First-principles data

When gaseous GaCl2(OiPr) (name: dichloro(isopropoxo)gallium) is calculated with ωB97M-V//ωB97X-D3(BJ) (remark: the ion is at best metastable), the change in the cation's energy on relaxing from the neutral's geometry is -0.73 eV. We ran ωB97M-V//ωB97X-D3(BJ) on gaseous Rh(hfac)(C2H4)2 (name: bis(ethylene)(hexafluoroacetylacetonato)rhodium) and found that its change in the cation's energy on relaxing from the neutral's geometry is -0.30 eV and its change in the anion's energy on relaxing from the neutral's geometry is -0.37 eV. When gaseous GaI (name: gallium monoiodide) is calculated with ωB97M-V//ωB97X-D3(BJ) (remark: the ion may have a lower form), the change in the cation's energy on relaxing from the neutral's geometry is 0.02 eV. We ran ωB97M-V//ωB97X-D3(BJ) on gaseous Cu(acac)(NCMe) (name: (acetonitrile)(acetylacetonato)copper) and found that its change in the cation's energy on relaxing from the neutral's geometry is -0.47 eV. We ran ωB97M-V//ωB97X-D3(BJ) on gaseous ZrCl(OMe)3 (name: chlorotrimethoxozirconium) and found that its change in the cation's energy on relaxing from the neutral's geometry is -0.69 eV. When gaseous CoF(OH) (name: fluoro(hydroxo)cobalt) is calculated with ωB97M-V//ωB97X-D3(BJ) (remark: not a one-electron transition, so may not be a spectrum's first strong band), the change in the cation's energy on relaxing from the neutral's geometry is -0.33 eV. When gaseous Mo(NCMe)2 (name: bis(acetonitrile)molybdenum) is calculated with ωB97M-V//ωB97X-D3(BJ), the change in the cation's energy on relaxing from the neutral's geometry is -0.04 eV. When gaseous PMe (name: methylphosphorus) is calculated with ωB97M-V//ωB97X-D3(BJ), the change in the cation's energy on relaxing from the neutral's geometry is -0.15 eV and the change in the anion's energy on relaxing from the neutral's geometry is -0.04 eV. We ran ωB97M-V//ωB97X-D3(BJ) on gaseous AlCl2(OMe) (name: dichloro(methoxo)aluminium) and found that its change in the cation's energy on relaxing from the neutral's geometry is -0.72 eV. We ran ωB97M-V//ωB97X-D3(BJ) on gaseous iPrOH (name: isopropanol) and found that its change in the cation's energy on relaxing from the neutral's geometry is -0.46 eV. When gaseous Hf(OEt)2 (name: diethoxohafnium) is calculated with ωB97M-V//ωB97X-D3(BJ), the change in the cation's energy on relaxing from the neutral's geometry is -0.34 eV. We ran ωB97M-V//ωB97X-D3(BJ) on gaseous ZrF4(CO) (name: carbonyltetrafluorozirconium) (remark: DFT may falsely share the charge between the ion's pieces) and found that its change in the cation's energy on relaxing from the neutral's geometry (the cation is in loosely held pieces) is -1.88 eV. When gaseous ZnHPh (name: hydrido(phenyl)zinc) is calculated with ωB97M-V//ωB97X-D3(BJ), the change in the cation's energy on relaxing from the neutral's geometry is -0.20 eV. When gaseous RuF3(NH2) (name: amidotrifluororuthenium) is calculated with ωB97M-V//ωB97X-D3(BJ) (remark: a ground state's spin is unsure; spin-contaminated), the change in the cation's energy on relaxing from the neutral's geometry is -0.84 eV. We ran ωB97M-V//ωB97X-D3(BJ) on gaseous NbBr5 (name: niobium pentabromide) and found that its change in the cation's energy on relaxing from the neutral's geometry (the cation is rearranged) is -1.02 eV and its change in the anion's energy on relaxing from the neutral's geometry is -0.29 eV. We ran ωB97M-V//ωB97X-D3(BJ) on gaseous SI2 (name: sulfur diiodide) and found that its change in the cation's energy on relaxing from the neutral's geometry is -0.05 eV and its change in the anion's energy on relaxing from the neutral's geometry is -0.88 eV.